Computed values

Q: What does r²SCAN+rVV10 give for Zn(NH3)CN2 [Pna21]?
A: The computed least direct gap is 3.32 eV.

Q: What does a calculation of effective masses (r²SCAN on HSE06's structure, without spin-orbit coupling) give for PbCl2-type ThS2 [Pnma]?
A: The hole mass in the lightest direction is 0.48 mₑ, the hole mass in the heaviest direction is 1.15 mₑ, the holes' distance to the next band at their edge is 0.11 eV, the electrons' least distance to the next band, among the states near their edge is 0.66 eV and the holes' least distance to the next band, among the states near their edge is 0.05 eV.

Q: What does r²SCAN+rVV10 give for Hg₃Cs₂Se₄ [C222, orthorhombic]?
A: The mean electron effective mass is 0.18 m_e.

Q: What does DFT-PBEsol give for ZrMgAc₂O₆ [P2₁/c, monoclinic]?
A: The net magnetic moment is 0.00 μB/atom.

Task: estimate the HSE06 with spin-orbit coupling result for AgCaSb [Pnma, orthorhombic].
Answer: band gap by HSE06 with spin-orbit coupling 0.31 eV, inversion energy by HSE06 (negative if inverted) 0.87 eV and topological band gap by HSE06 0.00 eV

Task: estimate the DFT-r2SCAN result for VCdLiO₄ [I4̄, tetragonal].
Answer: density 4.09 g/cm³, energy above competing phases 65 meV/atom and cohesive energy 4.84 eV/atom

Q: What does Boltzmann equation in PET-MAD, on a structure that the potential relaxed and DFT didn't give for TiSnO4 [Pnc2] (temperature: 300)?
A: The share of the lattice thermal conductivity that is tunnelling between modes at 300 K by the Boltzmann equation in a learned potential is 3 %, the share of the heat-carrying phonons' scattering that is by four-phonon collisions at 300 K by the Boltzmann equation in a learned potential is 3 % and the free path beyond which half of the heat is carried at 300 K by the Boltzmann equation in a learned potential is 44.1 nm.

Task: estimate the DFT-r2SCAN result for RbCsSeO₃ [P3̄m1, trigonal].
Answer: net magnetic moment 0.00 μB/atom